Calculations on CsCo2P2 in I4/mmm (-1.6% uniaxial strain along [001]) with PBEsol+DMFT yield a largest lasting moment of a d shell in the paramagnet of 0.133 μB, a largest instantaneous moment of a d shell of 1.397 μB and a mass enhancement of the quasiparticles of 1.248.